DFT results

When orthorhombic La₂CuGa₃ (Fmmm) is calculated with r2SCAN, the nearest neighbours (Cu–Ga) is 2.49 Å, the nearest neighbours (Ga–Ga) is 2.51 Å, the nearest neighbours (La–Cu) is 3.23 Å and the nearest neighbours (La–Ga) is 3.25 Å. When monoclinic Rb₂(SH)Br (P2₁/m) is calculated with r²SCAN+rVV10, the calculated least direct gap is 3.86 eV.